First-principles data

BrF<sub>4</sub>K<sub>2</sub>Tl (P4/mmm, no. 123) | r²SCAN | net moment: 0.00 μB/atom
TiNb2Sn (P42/mmc) | PBE | net moment: 0.07 μB/atom
CrKNaO<sub>4</sub> (P-3, no. 147) | r²SCAN | net moment: 0.00 μB/atom
P<sub>2</sub>Re<sub>2</sub>Ta (P6<sub>3</sub>/mmc, no. 194) | PBE | net moment: 0.00 μB/atom
Ti2Al (P63/mmc) | PBEsol | net moment: 0.00 μB/atom
Sb<sub>5</sub>TaU<sub>3</sub> (P6<sub>3</sub>/mcm, no. 193) | r2SCAN+rVV10 (remark: the magnetic order is undecided) | net moment: 0.35 μB/atom
H<sub>6</sub>VZr<sub>2</sub> (P4/nmm, no. 129) | r²SCAN | net moment: 0.00 μB/atom
AlB<sub>2</sub>LaO<sub>6</sub> (R-3, no. 148) | r²SCAN | net moment: 0.00 μB/atom
manganese tribromide (MnBr<sub>3</sub>) (Fddd, no. 70) | r2SCAN+rVV10 | net moment: 0.00 μB/atom
CoCr2O7 (Cmcm) | r2SCAN+U (remark: the magnetic order is undecided) | net moment: 0.00 μB/atom
HMg<sub>2</sub>RbTe<sub>2</sub> (P4/mmm, no. 123) | r2SCAN+rVV10 | net moment: 0.00 μB/atom
gallium(III) telluride (Ga<sub>2</sub>Te<sub>3</sub>) (Cc, no. 9) | r2SCAN+D4 | net moment: 0.00 μB/atom
PrCoO3 (R-3c) | r2SCAN+U (remark: 4f moments left out) | net moment: 0.00 μB/atom
Ba2Ni2O5 (C2) | r²SCAN | net moment: 0.00 μB/atom
TiPtSi (F-43m) | r²SCAN | net moment: 0.00 μB/atom
Ba4Lu2Ti2O11 (R32) | HSE06 | net moment: 0.00 μB/atom
B11 AgTi (P4/nmm, no. 129) | r²SCAN | net moment: 0.00 μB/atom
AsAuF<sub>8</sub> (P-1, no. 2) | r2SCAN+rVV10 | net moment: 0.00 μB/atom
Ni<sub>2</sub>YZn (Pmma, no. 51) | r²SCAN | net moment: 0.00 μB/atom
MnO<sub>3</sub>Po (Pnma, no. 62) | r2SCAN+U | net moment: 0.00 μB/atom
Eu<sub>2</sub>Nb<sub>2</sub>O<sub>7</sub> (Fd-3m, no. 227) | r²SCAN | net moment: 1.27 μB/atom
CuF<sub>2</sub>H<sub>2</sub>MnO<sub>2</sub> (Cc, no. 9) | r²SCAN | net moment: 0.00 μB/atom
BrI<sub>2</sub>PS (Pnma, no. 62) | r2SCAN+D4 | net moment: 0.00 μB/atom
Ba<sub>9</sub>Ni (P1, no. 1) | PBEsol | net moment: 0.00 μB/atom